Simulation summary

Task: estimate the PBEsol+DMFT result for GdYMn<sub>2</sub>Fe<sub>2</sub>Si<sub>4</sub> (C222).
Answer: long-time d-shell moment in the paramagnet (maximum over sites) 2.024 Bohr magnetons and maximum short-time (τ = 0) d-shell moment 2.611 Bohr magnetons

Q: What does PBEsol+DMFT give for BaRhIrAl<sub>2</sub> (I-4m2)?
A: The long-time d-shell moment in the paramagnet (maximum over sites) is 0.022 Bohr magnetons, the maximum short-time (τ = 0) d-shell moment is 1.071 Bohr magnetons and the ratio of the quasiparticle effective mass to the band mass is 1.016.

Task: estimate the PBEsol+DMFT result for BaCo<sub>2</sub>Sb<sub>2</sub> (I4/mmm) (on the lattice of BaRh2Sb2).
Answer: long-time d-shell moment in the paramagnet (maximum over sites) 0.442 Bohr magnetons, maximum short-time (τ = 0) d-shell moment 1.471 Bohr magnetons and ratio of the quasiparticle effective mass to the band mass 1.716

Q: What does PBEsol+DMFT give for Sc<sub>2</sub>Co<sub>2</sub>MnFeGe<sub>4</sub> (C222) (remark: not the ground state)?
A: The long-time d-shell moment in the paramagnet (maximum over sites) is 2.794 Bohr magnetons and the maximum short-time (τ = 0) d-shell moment is 3.118 Bohr magnetons.

Task: estimate the PBEsol+DMFT result for TiAg<sub>5</sub> (P4/mmm).
Answer: long-time d-shell moment in the paramagnet (maximum over sites) 0.578 Bohr magnetons, maximum short-time (τ = 0) d-shell moment 1.766 Bohr magnetons and ratio of the quasiparticle effective mass to the band mass 1.333

Q: What does PBEsol+DMFT give for LuCoH<sub>6</sub> (R-3m)?
A: The long-time d-shell moment in the paramagnet (maximum over sites) is 0.000 Bohr magnetons and the maximum short-time (τ = 0) d-shell moment is 1.233 Bohr magnetons.

Q: What does PBEsol+DMFT give for Co4N (Pm-3m)?
A: The long-time d-shell moment in the paramagnet (maximum over sites) is 1.722 Bohr magnetons and the maximum short-time (τ = 0) d-shell moment is 1.914 Bohr magnetons.

Q: What does PBEsol+DMFT give for YRuSi (P4/nmm)?
A: The long-time d-shell moment in the paramagnet (maximum over sites) is 0.059 Bohr magnetons, the maximum short-time (τ = 0) d-shell moment is 1.428 Bohr magnetons and the ratio of the quasiparticle effective mass to the band mass is 1.044.

Q: What does PBEsol+DMFT give for CuBC4N4 (P-43m) (-2.4% biaxial strain in the (111) plane)?
A: The long-time d-shell moment in the paramagnet (maximum over sites) is 0.000 Bohr magnetons and the maximum short-time (τ = 0) d-shell moment is 0.353 Bohr magnetons.

Q: What does PBEsol+DMFT give for Nb3VSe2 (P4mm)?
A: The long-time d-shell moment in the paramagnet (maximum over sites) is 0.187 Bohr magnetons, the maximum short-time (τ = 0) d-shell moment is 1.841 Bohr magnetons and the ratio of the quasiparticle effective mass to the band mass is 1.158.

Task: estimate the PBEsol+DMFT result for NbVN<sub>2</sub> (P3m1).
Answer: long-time d-shell moment in the paramagnet (maximum over sites) 0.298 Bohr magnetons, maximum short-time (τ = 0) d-shell moment 1.762 Bohr magnetons and ratio of the quasiparticle effective mass to the band mass 1.296

Q: What does PBEsol+DMFT give for AuFeO<sub>2</sub> (R-3m)?
A: The long-time d-shell moment in the paramagnet (maximum over sites) is 4.745 Bohr magnetons and the maximum short-time (τ = 0) d-shell moment is 4.770 Bohr magnetons.